compound  system  functional  remark  average defect-induced change in the initial-state O 1s binding energy of the same atoms [eV]
amorphous In-Ga-O with In:Ga = 1:1  11 O atoms (those within 4 Å of the defect) at an O vacancy (charge +2; the missing O was bonded to 2 In and 1 Ga; nearest metals In at 1.9 Å, In at 2.3 Å, Ga at 2.6 Å, Ga at 3.1 Å and In at 3.2 Å)  r²SCAN  not checked against measurements; a learned potential made the glass; without the cell's charged background, about 0.2 eV higher per unit of positive charge  0.14
a-In–Ga–Zn–O with cation ratio In:Ga:Zn = 1:4:1  11 O atoms (those within 4 Å of the defect) at an O vacancy (charge 0; the missing O was bonded to 3 Ga; nearest metals Ga at 1.4 Å, Ga at 1.7 Å, Ga at 2.0 Å, Ga at 3.3 Å and Ga at 3.7 Å)  r²SCAN  not checked against measurements; a learned potential made the glass; includes a lasting rearrangement of the glass  0.45
a-In–Ga–Zn–O with cation ratio In:Ga:Zn = 1:1:2  10 non-hydroxyl O atoms (those within 4 Å of the defect) at interstitial H (charge +1; as a hydroxyl; nearest metals Ga at 2.5 Å, In at 2.7 Å, Zn at 2.7 Å, Zn at 2.7 Å and Zn at 2.9 Å)  r²SCAN  not checked against measurements; a learned potential made the glass; without the cell's charged background, about 0.2 eV higher per unit of positive charge  0.26